According to vdW-DF2, a neutral Sn vacancy in UNi$_{2}$Sn (Fm$\bar{3}$m, #225) (calculated in a cell of 32 atoms) (remark: doubtful: the run may have ended in a false, metastable or unconverged electronic or spin state) has a DOS within ~0.4 eV of E$_{F}$ of 1.657 states/eV per atom, an electron spin polarization in an energy window around E$_{F}$ of 9.80 %, a net magnetic moment of the simulation cell (spin only) of 3.09 μ_B and a largest atomic spin magnetic moment of 1.602 μ_B. At the HSE06 hybrid DFT level, Al substituting for Co in VCo3 (Pm-3m) (1 in 24) shows a DOS within ~0.4 eV of E$_{F}$ of 0.335 states/eV per atom. At the r2SCAN meta-GGA level, a Ni substitutional on Cu in YbPdCu$_{4}$ (F$\bar{4}$3m, #216) (1-in-16 replacement) (remark: doubtful) shows a DOS within ~0.4 eV of E$_{F}$ of 2.354 states/eV per atom. According to r2SCAN meta-GGA, a Lu substitutional on Cr in AlB2-type chromium diboride (1-in-8 replacement) has a DOS within ~0.4 eV of E$_{F}$ of 0.353 states/eV per atom, an electron spin polarization in an energy window around E$_{F}$ of 57.34 %, a net magnetic moment of the simulation cell (spin only) of 13.57 μ_B and a largest atomic spin magnetic moment of 2.128 μ_B. According to LAK, CsCl-type cobalt aluminide has a DOS within ~0.4 eV of E$_{F}$ of 0.425 states/eV per atom. At the TM level, neutral interstitial C in Y$_{3}$Co$_{2}$Al$_{9}$ (Immm, #71) (calculated in a cell of 28 atoms) shows a DOS within ~0.4 eV of E$_{F}$ of 0.358 states/eV per atom. According to r2SCAN meta-GGA, a neutral S vacancy (next to 6 Mg) in MgSnS$_{2}$ (Pmmm, #47) (calculated in a cell of 24 atoms) has a DOS within ~0.4 eV of E$_{F}$ of 0.069 states/eV per atom. According to GGA-PBEsol, SrMg$_{11}$Ni (C2/m, #12) has a DOS within ~0.4 eV of E$_{F}$ of 0.548 states/eV per atom. According to HSE06 hybrid DFT, a neutral native Pd interstitial in Sr$_{3}$Pd$_{4}$Sb$_{4}$ (Immm, #71) (calculated in a cell of 33 atoms) has a DOS within ~0.4 eV of E$_{F}$ of 0.362 states/eV per atom. At the GGA-PBEsol level, a neutral Ge-on-Ir antisite (site 3 of 3) in Sr2Ir4GeSb3 (P-4m2) (30-atom cell) shows a DOS within ~0.4 eV of E$_{F}$ of 0.530 states/eV per atom. According to r2SCAN meta-GGA, a neutral Cs vacancy in CsGaP (Immm) (30-atom cell) has a DOS within ~0.4 eV of E$_{F}$ of 0.208 states/eV per atom. According to DFT-LDA, a Cd substitutional on Au (next to 5 Au and 6 Cu) in Au$_{6}$Cu$_{5}$ (Immm, #71) (1-in-18 replacement) has a DOS within ~0.4 eV of E$_{F}$ of 0.288 states/eV per atom. According to HSE06+D3(BJ), Pt5S4Se3Te3 (P1) has a DOS within ~0.4 eV of E$_{F}$ of 0.168 states/eV per atom. According to r2SCAN meta-GGA, Rh3Co (P63/mmc) has a DOS within ~0.4 eV of E$_{F}$ of 0.972 states/eV per atom, an electron spin polarization in an energy window around E$_{F}$ of -14.41 % and a largest atomic spin magnetic moment of 2.268 μ_B. At the r2SCAN meta-GGA level, a vanadium substitutional on Ti in Ti$_{6}$Al$_{2}$N (Fm$\bar{3}$m, #225) (1-in-24 replacement) (remark: doubtful: the cells may differ in a second way, such as a distortion that only some of them made, so their differences needn't come from the stated change) shows a DOS within ~0.4 eV of E$_{F}$ of 0.941 states/eV per atom. According to r2SCAN meta-GGA, a Te substitutional on Se (next to 4 Rh) in AgRh$_{5}$Se$_{8}$ (F$\bar{4}$3m, #216) (12.5% Te-doped) has a DOS within ~0.4 eV of E$_{F}$ of 0.498 states/eV per atom. According to MS-PBEl, V substituting for Mn in Cu2Sb-type MnAlGe (P4/nmm) (1 in 8) has a DOS within ~0.4 eV of E$_{F}$ of 0.282 states/eV per atom, an electron spin polarization in an energy window around E$_{F}$ of 17.65 %, a net magnetic moment of the simulation cell (spin only) of 16.57 μ_B and a largest atomic spin magnetic moment of 2.390 μ_B. At the GGA-PBEsol level, MgGa3 (Pm-3m) (remark: doubtful) shows a DOS within ~0.4 eV of E$_{F}$ of 0.412 states/eV per atom. According to HSE06 hybrid DFT, a neutral W-on-Hf antisite defect (site 1 of 2) in Hf$_{2}$WIrO$_{8}$ (Cmm2, #35) (calculated in a cell of 24 atoms) (remark: doubtful: the run may have ended in a false, metastable or unconverged electronic or spin state) has a DOS within ~0.4 eV of E$_{F}$ of 0.280 states/eV per atom. At the rev-vdW-DF2 level, a La substitutional on Ta in 2H-tantalum(IV) sulfide (P6$_{3}$/mmc, #194) (1-in-8 replacement) (remark: doubtful: the cells may differ in a second way, such as a distortion that only some of them made, so their differences needn't come from the stated change) shows a DOS within ~0.4 eV of E$_{F}$ of 0.546 states/eV per atom. According to GGA-PBEsol, a neutral Ir-on-Al antisite defect in Hf$_{3}$IrAu$_{2}$Al$_{3}$ (P31m, #157) (calculated in a cell of 27 atoms) has a DOS within ~0.4 eV of E$_{F}$ of 0.599 states/eV per atom. According to DFT-LDA, Na substituting for Pt (site 3 of 3) in Pt3Al (P4/mbm) (4.17% Na) has a DOS within ~0.4 eV of E$_{F}$ of 0.497 states/eV per atom. According to AM05, Y$_{6}$PtIn$_{2}$ (P$\bar{6}$2m, #189) has a DOS within ~0.4 eV of E$_{F}$ of 1.378 states/eV per atom. At the SG4 level, a N substitutional on C (next to 4 W) in W$_{2}$TiSiC$_{4}$ (P3m1, #156) (1-in-16 replacement) (remark: doubtful: the average over energy may be far from the value at the Fermi level itself, and can even change the other way) shows a DOS within ~0.4 eV of E$_{F}$ of 0.408 states/eV per atom.